DFT results

With PBEsol0, we obtain for Pb3HgSeTe3 (R3m) a theoretical smallest direct gap of 1.928 eV.

With MACE-MPA-0 (machine-learned potential), we obtain for Nb2Si3C5 (R3m) a formation energy of -0.08 eV per atom.